Calculated properties

With PBE+D3(BJ), we obtain for ordered In0.25Ga0.25Al0.5N [Pm, No. 6] (remark: doubtful: it includes the strain energy of another functional's geometry) an energy per atom referenced to the Pmm2 atomic arrangement of 0.820 meV atom⁻¹.
Calculations on PbHg2ZnTe4 [Amm2, No. 38] with GGA-PBEsol yield an energy per atom referenced to the Pmm2 atomic arrangement of 26.00 meV atom⁻¹.
Calculations on In3P2As [Imm2, No. 44] with GFN1-xTB (tight binding) yield an energy per atom referenced to the Pmm2 atomic arrangement of -2.110 meV atom⁻¹.
Calculations on Ba2ScTaO6 [P4/mmm] (P4/mmm order with 67% unlike pairs) with HSEsol (remark: doubtful: it includes the strain energy of another functional's geometry) yield an energy per atom referenced to the Pmm2 atomic arrangement of -38.19 meV atom⁻¹.
Calculations on ordered InP0.25As0.5Sb0.25 [Pm, No. 6] with PET-OMat-S+D3(BJ) (machine-learned potential) yield an energy per atom referenced to the Pmm2 atomic arrangement of 4.218 meV atom⁻¹.
Calculations on Ba2TiSnO6 [Fm-3m, No. 225] with PET-OMAD-S (machine-learned potential) yield an energy per atom referenced to the Pmm2 atomic arrangement of -10.23 meV atom⁻¹.
With GFN1-xTB (tight binding), we obtain for ordered Ga0.75Al0.25As0.25P0.5Sb0.25 [Aem2, No. 39] an energy per atom referenced to the Pmm2 atomic arrangement of -0.738 meV atom⁻¹.
With GGA-PBEsol, we obtain for ordered Sn0.75Ge0.25O2 [Pmmm, No. 47] (remark: doubtful: it includes the strain energy of another functional's geometry) an energy per atom referenced to the Pmm2 atomic arrangement of 11.73 meV atom⁻¹.
With GGA-PBE, we obtain for ordered In0.5Ga0.5As0.5Sb0.5 [I-4m2, No. 119] an energy per atom referenced to the Pmm2 atomic arrangement of 3.484 meV atom⁻¹.
Calculations on ordered MoS1.5Se0.5 [Pmn21, No. 31] with PBE+D3(BJ) yield an energy per atom referenced to the Pmm2 atomic arrangement of -2.593 meV atom⁻¹.
Calculations on ordered W0.5Mo1.5N [Imm2, No. 44] with GGA-PBE (remark: doubtful: it includes the strain energy of another functional's geometry) yield an energy per atom referenced to the Pmm2 atomic arrangement of -10.58 meV atom⁻¹.
With PBE+D3(BJ), we obtain for Pb2ZrGeO6 [I4mm, No. 107] (Amm2 order with 100% unlike pairs) an energy per atom referenced to the Pmm2 atomic arrangement of -31.23 meV atom⁻¹.
With AM05, we obtain for In2AlGaAs3Sb [Amm2] (Amm2 order with 100% unlike pairs) (remark: doubtful: it includes the strain energy of another functional's geometry) an energy per atom referenced to the Pmm2 atomic arrangement of 9.173 meV atom⁻¹.
With MACE-MPA-0 (machine-learned potential), we obtain for ordered Ba0.5Sr0.5TiO3 [I4mm, No. 107] an energy per atom referenced to the Pmm2 atomic arrangement of 6.693 meV atom⁻¹.
Calculations on Nb4CN3 [Pmn21, No. 31] with GGA-PBEsol (remark: doubtful: it includes the strain energy of another functional's geometry) yield an energy per atom referenced to the Pmm2 atomic arrangement of 0.694 meV atom⁻¹.
With r²SCAN, we obtain for ordered PbS0.25Se0.75 [Imma, No. 74] (remark: doubtful: the cells may differ in a second way, such as a distortion that only some of them made, so their differences needn't come from the stated change) an energy per atom referenced to the Pmm2 atomic arrangement of -0.656 meV atom⁻¹.